HfV8Mo2W in P3m1, #156 by r2SCAN meta-GGA -> cell volume per atom 15 Å³ per atom